Computed values

scalar-relativistic LDA gives a free pair of neutral zinc and rhodium atoms (lowest electronic state found, relative to the separate atoms) (remark: not checked against measurements) an interaction energy (2.2 Å apart) of -1.969 eV. scalar-relativistic CCSD(T) gives an isolated pair of neutral He and Re atoms (lowest electronic state found, relative to the separate atoms) (remark: not checked against measurements; lacks spin-orbit coupling, which matters here) an interaction energy (3.25 Å apart) of 0.034 eV. scalar-relativistic CCSD(T) gives an isolated pair of neutral C and Br atoms (lowest electronic state found, relative to the separate atoms) (remark: not checked against measurements) an interaction energy (0.9 Å apart) of 63.60 eV, an interaction energy (1 Å apart) of 37.35 eV, an interaction energy (1.1 Å apart) of 20.76 eV, an interaction energy (1.2 Å apart) of 10.50 eV, an interaction energy (1.3 Å apart) of 4.259 eV and an interaction energy (1.4 Å apart) of 0.558 eV. scalar-relativistic r2SCAN predicts that a free pair of neutral gallium and germanium atoms (lowest electronic state found, relative to the separate atoms) (remark: not checked against measurements) has an interaction energy (2 Å apart) of -1.331 eV and an interaction energy (2.2 Å apart) of -2.285 eV. scalar-relativistic CCSD(T) predicts that a free pair of neutral lithium and zirconium atoms (lowest electronic state found, relative to the separate atoms) (remark: not checked against measurements) has an interaction energy (0.35 Å apart) of 768.7 eV, an interaction energy (0.4 Å apart) of 554.7 eV, an interaction energy (0.45 Å apart) of 405.3 eV, an interaction energy (0.5 Å apart) of 301.1 eV, an interaction energy (0.6 Å apart) of 175.4 eV and an interaction energy (0.7 Å apart) of 109.1 eV. scalar-relativistic CCSD(T) predicts that a free pair of neutral sulfur and mercury atoms (lowest electronic state found, relative to the separate atoms) (remark: not checked against measurements) has an interaction energy (1.1 Å apart) of 89.47 eV, an interaction energy (1.2 Å apart) of 57.52 eV, an interaction energy (1.3 Å apart) of 37.09 eV, an interaction energy (1.4 Å apart) of 23.70 eV, an interaction energy (1.5 Å apart) of 14.84 eV and an interaction energy (1.6 Å apart) of 8.988 eV. scalar-relativistic ωB97M-V gives a free pair of neutral vanadium and rhodium atoms (lowest electronic state found, relative to the separate atoms) (remark: not checked against measurements) an interaction energy (1.2 Å apart) of 34.86 eV, an interaction energy (1.3 Å apart) of 18.89 eV, an interaction energy (1.4 Å apart) of 9.145 eV, an interaction energy (1.5 Å apart) of 3.408 eV, an interaction energy (1.6 Å apart) of 0.168 eV and an interaction energy (1.8 Å apart) of -2.369 eV. scalar-relativistic Hartree-Fock gives a free pair of neutral magnesium and iodine atoms (lowest electronic state found, relative to the separate atoms) (remark: not checked against measurements) an interaction energy (0.2 Å apart) of 11158.2 eV, an interaction energy (0.25 Å apart) of 6891.5 eV, an interaction energy (0.3 Å apart) of 4595.1 eV, an interaction energy (0.35 Å apart) of 3206.4 eV, an interaction energy (0.4 Å apart) of 2271.0 eV and an interaction energy (0.45 Å apart) of 1644.7 eV. scalar-relativistic PBE0 gives a free pair of neutral sodium and titanium atoms (lowest electronic state found, relative to the separate atoms) (remark: not checked against measurements) an interaction energy (0.4 Å apart) of 1070.7 eV, an interaction energy (0.45 Å apart) of 764.5 eV, an interaction energy (0.5 Å apart) of 554.5 eV, an interaction energy (0.6 Å apart) of 311.3 eV, an interaction energy (0.7 Å apart) of 190.3 eV and an interaction energy (0.8 Å apart) of 125.3 eV. scalar-relativistic PBE0 gives a free pair of neutral hydrogen and indium atoms (lowest electronic state found, relative to the separate atoms) (remark: not checked against measurements) an interaction energy (0.05 Å apart) of 9180.8 eV, an interaction energy (0.07 Å apart) of 5733.0 eV, an interaction energy (0.1 Å apart) of 3332.8 eV, an interaction energy (0.125 Å apart) of 2302.7 eV, an interaction energy (0.15 Å apart) of 1675.0 eV and an interaction energy (0.2 Å apart) of 993.4 eV. scalar-relativistic MP2 gives a free pair of neutral carbon and aluminum atoms (lowest electronic state found, relative to the separate atoms) (remark: not checked against measurements) an interaction energy (0.07 Å apart) of 10150.6 eV, an interaction energy (0.1 Å apart) of 6034.3 eV, an interaction energy (0.125 Å apart) of 4237.8 eV, an interaction energy (0.15 Å apart) of 3128.0 eV, an interaction energy (0.2 Å apart) of 1899.3 eV and an interaction energy (0.25 Å apart) of 1260.1 eV. scalar-relativistic CCSD(T) gives a free pair of neutral neon and lead atoms (lowest electronic state found, relative to the separate atoms) (remark: not checked against measurements; lacks spin-orbit coupling, which matters here) an interaction energy (0.9 Å apart) of 169.1 eV, an interaction energy (1 Å apart) of 109.7 eV, an interaction energy (1.1 Å apart) of 70.12 eV, an interaction energy (1.2 Å apart) of 44.84 eV, an interaction energy (1.3 Å apart) of 28.83 eV and an interaction energy (1.4 Å apart) of 18.68 eV. scalar-relativistic MP2 predicts that a free pair of neutral magnesium and titanium atoms (lowest electronic state found, relative to the separate atoms) (remark: not checked against measurements) has an interaction energy (1.6 Å apart) of 7.502 eV, an interaction energy (1.8 Å apart) of 4.435 eV, an interaction energy (2 Å apart) of 2.610 eV, an interaction energy (2.2 Å apart) of 1.478 eV, an interaction energy (2.4 Å apart) of 0.840 eV and an interaction energy (2.6 Å apart) of 0.439 eV. scalar-relativistic MP2 predicts that an isolated pair of neutral Co and Lu atoms (lowest electronic state found, relative to the separate atoms) (remark: not checked against measurements; less sure, as one determinant describes the pair poorly) has an interaction energy (0.8 Å apart) of 363.6 eV, an interaction energy (0.9 Å apart) of 203.9 eV, an interaction energy (1 Å apart) of 116.7 eV and an interaction energy (1.1 Å apart) of 66.64 eV. scalar-relativistic MP2 predicts that a free pair of neutral magnesium and tin atoms (lowest electronic state found, relative to the separate atoms) (remark: not checked against measurements; less sure, as one determinant describes the pair poorly) has an interaction energy (0.8 Å apart) of 263.8 eV. scalar-relativistic LDA gives a free pair of neutral gold and mercury atoms (lowest electronic state found, relative to the separate atoms) (remark: not checked against measurements) an interaction energy (1.6 Å apart) of 27.31 eV, an interaction energy (1.8 Å apart) of 10.09 eV, an interaction energy (2 Å apart) of 2.840 eV, an interaction energy (2.2 Å apart) of -0.001 eV, an interaction energy (2.4 Å apart) of -0.939 eV and an interaction energy (2.6 Å apart) of -1.098 eV. scalar-relativistic r2SCAN predicts that an isolated pair of neutral Ti and I atoms (lowest electronic state found, relative to the separate atoms) (remark: not checked against measurements; r2SCAN's free Ti atom has a configuration that isn't the lowest in CCSD(T)) has an interaction energy (1 Å apart) of 180.4 eV, an interaction energy (1.1 Å apart) of 120.3 eV, an interaction energy (1.2 Å apart) of 80.18 eV, an interaction energy (1.3 Å apart) of 54.67 eV, an interaction energy (1.4 Å apart) of 36.85 eV and an interaction energy (1.5 Å apart) of 24.61 eV. scalar-relativistic ωB97M-V predicts that a free pair of neutral sulfur and manganese atoms (lowest electronic state found, relative to the separate atoms) (remark: not checked against measurements) has an interaction energy (1.8 Å apart) of -1.845 eV. scalar-relativistic LDA predicts that a free pair of neutral gallium and antimony atoms (lowest electronic state found, relative to the separate atoms) (remark: not checked against measurements) has an interaction energy (0.7 Å apart) of 744.9 eV, an interaction energy (0.8 Å apart) of 454.6 eV, an interaction energy (0.9 Å apart) of 275.9 eV, an interaction energy (1 Å apart) of 167.7 eV, an interaction energy (1.1 Å apart) of 103.3 eV and an interaction energy (1.2 Å apart) of 64.62 eV. scalar-relativistic PBE0 gives a free pair of neutral sodium and yttrium atoms (lowest electronic state found, relative to the separate atoms) (remark: not checked against measurements) an interaction energy (0.5 Å apart) of 895.7 eV, an interaction energy (0.6 Å apart) of 512.2 eV, an interaction energy (0.7 Å apart) of 298.9 eV, an interaction energy (0.8 Å apart) of 184.4 eV, an interaction energy (0.9 Å apart) of 120.7 eV and an interaction energy (1 Å apart) of 82.53 eV. scalar-relativistic PBE0 predicts that a free pair of neutral iodine and mercury atoms (lowest electronic state found, relative to the separate atoms) (remark: not checked against measurements) has an interaction energy (0.9 Å apart) of 571.0 eV, an interaction energy (1 Å apart) of 362.3 eV, an interaction energy (1.1 Å apart) of 231.4 eV, an interaction energy (1.2 Å apart) of 149.2 eV, an interaction energy (1.3 Å apart) of 97.15 eV and an interaction energy (1.4 Å apart) of 63.81 eV. scalar-relativistic r2SCAN gives a free pair of neutral neon and germanium atoms (lowest electronic state found, relative to the separate atoms) (remark: not checked against measurements) an interaction energy (0.15 Å apart) of 10678.2 eV, an interaction energy (0.2 Å apart) of 6135.1 eV, an interaction energy (0.25 Å apart) of 3929.7 eV, an interaction energy (0.3 Å apart) of 2584.8 eV, an interaction energy (0.35 Å apart) of 1747.7 eV and an interaction energy (0.4 Å apart) of 1219.6 eV. scalar-relativistic PBE0 predicts that a free pair of neutral nickel and germanium atoms (lowest electronic state found, relative to the separate atoms) (remark: not checked against measurements) has an interaction energy (2 Å apart) of -2.045 eV. scalar-relativistic MP2 gives an isolated pair of neutral W and Bi atoms (lowest electronic state found, relative to the separate atoms) (remark: not checked against measurements) an interaction energy (1 Å apart) of 358.0 eV and an interaction energy (1.1 Å apart) of 230.7 eV.